Within HSE06 (partly with r²SCAN force constants) + T-matrix and Boltzmann transport, the Cu interstitial in monoclinic hafnium(IV) oxide (N_defect = 1e20 cm^-3, charge state +1, free-carrier scattering omitted) (remark: the same calculation in r2SCAN missed its lab check on dopants that give free carriers; the defect's scattering is probably a little low; the host's anharmonic force constants fit less well than usual; rough, as an atom is too loosely held to be harmonic) is found to have a mean phonon relaxation rate due to defect scattering at 1.5 THz of 8.0 ns⁻¹, a mean phonon relaxation rate due to defect scattering at 2 THz of 6.9 ns⁻¹, a mean phonon relaxation rate due to defect scattering at 3 THz of 40 ns⁻¹, a mean phonon relaxation rate due to defect scattering at 4 THz of 51 ns⁻¹, a mean phonon relaxation rate due to defect scattering at 6 THz of 78 ns⁻¹ and a mean phonon relaxation rate due to defect scattering at 8 THz of 65 ns⁻¹.
Sr on Zn's site in ZnInGaO4 (R3m) (ordered model, neutral, 1e20 defects/cm³) was studied in r²SCAN + T-matrix and Boltzmann transport (remark: this method missed its lab check; the real, disordered material conducts heat much less well), where its mean phonon relaxation rate due to defect scattering at 0.5 THz equals 0.22 ns⁻¹, its mean phonon relaxation rate due to defect scattering at 1 THz equals 5.4 ns⁻¹, its mean phonon relaxation rate due to defect scattering at 1.5 THz equals 84 ns⁻¹, its mean phonon relaxation rate due to defect scattering at 2 THz equals 190 ns⁻¹, its mean phonon relaxation rate due to defect scattering at 3 THz equals 68 ns⁻¹ and its mean phonon relaxation rate due to defect scattering at 4 THz equals 44 ns⁻¹.
P incorporated on the Si sublattice in β-trisilicon tetranitride (charge state -3, off-site P (interstitial–vacancy-like), free-carrier scattering neglected, defect concentration 1×10²⁰ cm⁻³) was studied in PBEsol (partly with r²SCAN force constants) + T-matrix and Boltzmann transport (remark: the same calculation in r2SCAN missed its lab check on dopants that give free carriers; the defect's scattering is probably a little low; this method makes the pure crystal's conductivity far too high), where its mean phonon relaxation rate due to defect scattering at 2 THz equals 1.2 ns⁻¹, its mean phonon relaxation rate due to defect scattering at 3 THz equals 11 ns⁻¹, its mean phonon relaxation rate due to defect scattering at 4 THz equals 57 ns⁻¹, its mean phonon relaxation rate due to defect scattering at 6 THz equals 220 ns⁻¹, its mean phonon relaxation rate due to defect scattering at 8 THz equals 220 ns⁻¹ and its mean phonon relaxation rate due to defect scattering at 12 THz equals 200 ns⁻¹.
Within PBEsol (partly with r²SCAN force constants) + T-matrix and Boltzmann transport, the C interstitial in beta-gallium sesquioxide (C2/m, monoclinic) (N_defect = 1e20 cm^-3, charge state +4, free-carrier scattering omitted) (remark: the same calculation in r2SCAN missed its lab check on dopants that give free carriers; the defect's scattering is probably a little low; rough, as a distortion around the defect is nearly unstable) is found to have a mean phonon relaxation rate due to defect scattering at 1.5 THz of 110 ns⁻¹, a mean phonon relaxation rate due to defect scattering at 2 THz of 160 ns⁻¹, a mean phonon relaxation rate due to defect scattering at 3 THz of 220 ns⁻¹, a mean phonon relaxation rate due to defect scattering at 4 THz of 190 ns⁻¹ and a mean phonon relaxation rate due to defect scattering at 6 THz of 220 ns⁻¹.
Ti incorporated on the Ga sublattice in zinc-blende gallium monoarsenide (F-43m, cubic) (charge 0, 1 unpaired e⁻, defect conc. 1E20/cm³) was studied in r²SCAN + T-matrix and Boltzmann transport (remark: this method missed its lab check; leaves out scattering by the defect's spin or reorientation), where its mean phonon relaxation rate due to defect scattering at 0.5 THz equals 0.069 ns⁻¹, its mean phonon relaxation rate due to defect scattering at 1 THz equals 1.4 ns⁻¹, its mean phonon relaxation rate due to defect scattering at 1.5 THz equals 12 ns⁻¹, its mean phonon relaxation rate due to defect scattering at 2 THz equals 59 ns⁻¹, its mean phonon relaxation rate due to defect scattering at 3 THz equals 33 ns⁻¹ and its mean phonon relaxation rate due to defect scattering at 4 THz equals 3.0 ns⁻¹.
Within HSE06 (partly with r²SCAN force constants) + T-matrix and Boltzmann transport, interstitial C in alpha-Al2O3 (R-3c) (charge -2, no free-carrier scattering, 1e20 defects/cm³) (remark: the same calculation in r2SCAN missed its lab check on dopants that give free carriers; the defect's scattering is probably a little low) is found to have a mean phonon relaxation rate due to defect scattering at 2 THz of 2.8 ns⁻¹, a mean phonon relaxation rate due to defect scattering at 3 THz of 25 ns⁻¹, a mean phonon relaxation rate due to defect scattering at 4 THz of 200 ns⁻¹, a mean phonon relaxation rate due to defect scattering at 6 THz of 210 ns⁻¹, a mean phonon relaxation rate due to defect scattering at 8 THz of 190 ns⁻¹ and a mean phonon relaxation rate due to defect scattering at 12 THz of 220 ns⁻¹.
Within HSE06 (partly with r²SCAN force constants) + T-matrix and Boltzmann transport, the Pt interstitial in 4H-carborundum (4H phase, neutral defects at a density of 1×10^20 cm^-3) (remark: the same calculation in r2SCAN missed its lab check; from a small supercell, whose images affect the defect strongly) is found to have a mean phonon relaxation rate due to defect scattering at 2 THz of 13 ns⁻¹, a mean phonon relaxation rate due to defect scattering at 3 THz of 780 ns⁻¹, a mean phonon relaxation rate due to defect scattering at 4 THz of 190 ns⁻¹, a mean phonon relaxation rate due to defect scattering at 6 THz of 170 ns⁻¹, a mean phonon relaxation rate due to defect scattering at 8 THz of 170 ns⁻¹ and a mean phonon relaxation rate due to defect scattering at 12 THz of 140 ns⁻¹.